Task: estimate the r²SCAN result for Rb₂AsGeH [No. 11].
Answer: conduction-band effective mass 0.21 m_e

Q: What does r²SCAN+D3(BJ) give for dibismuth tritelluride (Bi₂Te₃) [No. 164] (-1% biaxial strain parallel to (0001))?
A: The conduction-band effective mass is 0.14 m_e.
In the lab, unstrained Bi2Te3 (tetradymite, R-3m) shows an electron mass of 0.58 m_e (density-of-states).

Task: estimate the LDA result for Cd₂MgTe₃ [No. 9] (+0.5% uniaxial deformation along [010]).
Answer: conduction-band effective mass 0.09 m_e

Q: What does TASK give for triiodoborane (BI₃) [No. 176] (remark: doubtful)?
A: The conduction-band effective mass is 2.81 m_e.